Simulation summary

K impurity at the Σ9 (221)[1-10] symmetric tilt grain boundary in face-centered cubic Au, one solute per 0.77 nm² of boundary area / DFT (PBEsol) (remark: the same calculation in r2SCAN missed its lab check) / minimum segregation energy over all sites, relative to a substitutional site in bulk Au (negative if bound) -0.95 eV